Q: What does SevenNet-0 (machine-learned potential) give for Ta2O5 (No. 65) (under 6 GPa) (remark: without LO-TO splitting)?
A: The highest optical phonon frequency at Γ is 860 cm-1.

Task: estimate the DFT (r2SCAN) result for KNaCdSe2 (No. 119) (at the lattice parameters of KNaCdTe2) (remark: without LO-TO splitting).
Answer: highest optical phonon frequency at Γ 221 cm-1

Q: What does hybrid DFT (HSE06) give for VMoN2 (P-3m1)?
A: The computed band gap is 0.00 eV.

Task: estimate the HISS result for InVSe2 (No. 187).
Answer: computed band gap 0.00 eV